DFT results

Cu₄O₄SSe₃Y₄ (P4mm); r²SCAN; calculated minimum direct energy gap 1.815 eV
C₄Si₃Ti (Pmm2), +1% biaxial strain in the (001) plane, other dimensions held; HSE06; calculated minimum direct energy gap 2.340 eV
In6NP4As (R3), +1% biaxial strain in the (0001) plane; r2SCAN0; calculated minimum direct energy gap 1.317 eV
AlGaSSe (P3m1), -3% biaxial strain in the (0001) plane; r2SCAN+D3(BJ); calculated minimum direct energy gap 2.771 eV